At the PBE+U level, Ni2K3F7 [No. 139] shows an a-axis lattice constant of 4.065 Å and a c-axis length of 21.32 Å. Experiment gives Ni2K3F7 (I4/mmm) a = 4.015, c = 21.073 Å (Sr3Ti2O7 type).
At the PBEsol level, rocksalt terbium arsenide ([110] axis strained by +1%, remaining dimensions unchanged) shows a net spin moment of 3.0 μB/atom.
At the r2SCAN+rVV10 level, ilmenite-type MnNiO3 [R-3] shows a Hill shear modulus of 114.3 GPa, a Young's modulus E in the Hill approximation of 292.6 GPa, a C11 of 393.9 GPa, a C12 of 151.0 GPa, a C13 of 146.0 GPa and a C33 of 324.7 GPa.
According to r2SCAN, InYF6 [No. 123] (+1.5% biaxial strain parallel to (110)) (remark: doubtful) has a hole conductivity effective mass (directional harmonic mean) of 3.497 m0.